r2SCAN meta-GGA predicts that Pr2Zn5Sn in Cmcm has an electronic density of states at the Fermi level N(E$_{F}$) of 0.41 per eV per atom. r2SCAN meta-GGA predicts that Y$_{5}$Ga$_{2}$Ge in #140 has an electronic density of states at the Fermi level N(E$_{F}$) of 0.80 per eV per atom.